- pristine W(110), tetrakis(dimethylamido)molybdenum adsorbed, at a gas pressure of 10 Pa, in a 1.13 nm² simulation cell: transition-state theory on rev-vdW-DF2//r²SCAN+rVV10 (remark: this method missed its lab check on desorption; a lower, reacted state exists; the adsorbed molecule has a nearly broken bond) log10 of the equilibrium fractional coverage by the intact molecule at 250 °C, ignoring reactions 0.0